First-principles data

When a Zn atom (bonded to 4 O at 1.96 to 2.03 Å) in amorphous In-Zn oxide (In:Zn = 2:1) (defect-free, quenched sample 8) is calculated with HSE06 on r2SCAN geometries (remark: such values missed their lab check; a learned potential made the glass), the nuclear quadrupole coupling constant C_Q of ⁶⁷Zn is 12.1 MHz.